When the reaction W((CH3)3CN)* → W* + (CH3)3CN* on Si-terminated tetragonal WSi2(112) is calculated with RPBE//rev-vdW-DF2 (remark: no saddle was found on the path), the energy of the proposed path's top above the adsorbed reactant is 2.06 eV.

We ran r²SCAN on Co at the Σ3 (111) symmetric tilt boundary about [1-10] in bcc W (interstitial, 2.87 solute atoms per nm²) and found that its shortest Co-W distance is 2.27 Å, its Bader charge of the Co solute is -0.69 e and its expansion normal to the boundary, relative to the clean one is 0.27 Å.

We ran HSE06 on r2SCAN+rVV10 geometries on a free-standing (101) film of 8 cation layers cut from monoclinic (P21/c) ZrO2 (bare) (remark: this method missed its lab check; the k-mesh can miss a band edge) and found that its ionisation energy (from the bulk band edge, mean of both faces) is 6.86 eV.

We ran ωB97X-D3(BJ) on gaseous SiEt(OMe)2 (name: ethyldimethoxosilicon) and found that its zero-point energy is 4.126 eV.

We ran DD-PBE0 on HSE06 geometries on Au on Si's site in diamond cubic Si [Fd-3m] (charge +1, spin 1, about Cs symmetry, nucleus: Si with 3 Si at 2.34 to 2.35 Å and 1 Au at 2.44 Å, 2.44 Å from the atom with the most spin) (remark: the ground state is unsure) and found that its net spin on the atom (in its Voronoi cell) is 0.253 electrons.

We ran r2SCAN+rVV10 on a free-standing (010) film of 2 cation layers cut from polar orthorhombic (Pca21) HfO2 (polar axis c, in-plane lattice relaxed, with areas as cut, bare) (remark: not checked against measurements) and found that its energy of the crystal that it was cut from relative to the bulk monoclinic (P21/c) phase is 44.8 meV per cation.

We ran LAK on r2SCAN geometries on an O atom (neighbours Ga at 1.85 Å (which has 3 O), Zn at 1.97 Å (4 O), Zn at 2.03 Å (4 O), Zn at 2.04 Å (4 O); 2.83 Å from the defect) at an O vacancy (charge +1; the missing O was bonded to 1 Ga and 2 Zn; nearest metals Ga at 1.7 Å, Zn at 1.9 Å, Zn at 2.0 Å, Ga at 3.1 Å and Zn at 3.2 Å) in amorphous oxide of Ga and Zn in the atomic ratio 1:5 (remark: a learned potential made the glass; this form is never the stable one in HSE06) and found that its net s spin on the atom (in its PAW sphere) is 0.005 electrons and its net p spin on the atom (in its PAW sphere) is 0.051 electrons.

When the AlCl(PH3) + Cl channel of gas-phase AlCl2(PH3) dissociation is calculated with B2GP-PLYP-D3(BJ)//ωB97X-D3(BJ) (remark: not checked against measurements), the bond dissociation energy at 0 K is 3.42 eV.